* ordered Na₀.₅Li₀.₅NiIO₆ (space group P2): r2SCAN+U+rVV10 minimum interband spacing to the next-higher band over near-edge electron states 0.06 eV, minimum directional electron effective mass 3.56 mₑ, maximum directional electron effective mass 4.98 mₑ, magnitude of the exchange splitting of the conduction band edge 0.00 eV, energy separation to the next conduction band at the CBM 0.24 eV, minimum VB1–VB2 splitting over states near the VBM 0.01 eV
* LiLa(CN₂)₂ (space group P2₁/m): r2SCAN+rVV10 minimum interband spacing to the next-higher band over near-edge electron states 0.10 eV, minimum directional electron effective mass 1.58 mₑ, maximum directional electron effective mass 13.04 mₑ, magnitude of the exchange splitting of the conduction band edge 0.00 eV, energy separation to the next conduction band at the CBM 0.32 eV, minimum VB1–VB2 splitting over states near the VBM 0.13 eV